DFT results

## Ta2WSe2Te4 in P3m1, neutral vacant Ta site (site 1 of 2), relative to the pure elements, supercell of 36 atoms
rVV10 results
E_form: 1.23 eV

## Nb2SC MAX phase in P63/mmc, (11-20) surface, 6.5 Å film
PBEsol results
work function Φ: 4.09 eV

## MgMoN2 in P63/mmc, Hf substituting for Mo, 1 in 8
PBEsol+DMFT results
largest paramagnetic-state d-shell local moment at long times: 0.105 μB
maximum short-time (τ = 0) d-shell moment: 1.672 μB

## Sr3In4Al2(010) in C2/m, film thickness 4.9 Å
r²SCAN results
DOS near E_F (about ±0.2 eV): 0.513 states/eV per atom

## CsCuSe in Cmcm, neutral vacant Se site, relative to the pure elements, supercell of 36 atoms
MACE-MPA-0+D3(BJ) (machine-learned potential) results
E_form: 3.35 eV

## CaCr2B6 in Immm, neutral Ca on the Cr site, relative to the pure elements, supercell of 27 atoms
HSE06 results
remark: doubtful: it includes the strain energy of another functional's geometry
E_form: 4.62 eV

## VRh2Ga in I4/mmm, Fe-on-Rh substitution, 1/16 substitution
PBEsol results
DOS near E_F (about ±0.4 eV): 0.876 states/eV per atom
net spin magnetic moment per cell: 0.000 μB
largest single-site spin moment (m_max): 0.000 μB

## SrCa2Au3(110) in P4/mmm, film thickness 12.9 Å
HISS results
remark: doubtful: it includes the strain energy of another functional's geometry
specific surface energy: 0.58 J m-2

## Hf3TaS2Te3Se3 in Pm
OFR2 results
remark: doubtful: it includes the strain energy of another functional's geometry
ΔH_mix relative to Hf3TaS2Se6 (P2/m) and Hf3TaS2Te6 (P2/m): 9.384 meV atom⁻¹

## Mn2FeCo, (11-20) film, t ≈ 7 Å, outermost Mn atoms replaced with Ti
r²SCAN results
remark: doubtful
DOS near E_F (about ±0.2 eV): 1.002 states/eV per atom
spin polarization near E_F: -21.32 %
largest single-site spin moment (m_max): 3.432 μB

## MgCu6Zn6(10-11) in P6/mmm, film thickness 7.6 Å
HSE06 results
DOS near E_F (about ±0.2 eV): 0.301 states/eV per atom

## wurtzite-derived beryllium silicon nitride, Se-on-N substitution (site 2 of 2), 1/32 substitution
HLE16 results
net spin magnetic moment per cell: 0.998 μB
largest single-site spin moment (m_max): 0.197 μB